Computed values

crystal	space group	method	remark	E$_{mix}$ (ref. ZnSb$_{2}$Se and ZnSb$_{2}$S, both R3m) [meV/atom]
Zn3Sb6SeS2	Cm	B3LYP	doubtful: it includes the strain energy of another functional's geometry	-0.996